Simulation summary

1. an intermediate of the gas-phase ligand exchange WOF4 + Al(CH3)2Cl → WOClF3 + Al(CH3)2F, singlet, with both the old and the new bonds: ωB97X-D3(BJ) Al-F bond distance (bond that forms during the reaction) 1.78 angstrom, Al-F Mayer bond order (bond formed by the reaction) 0.65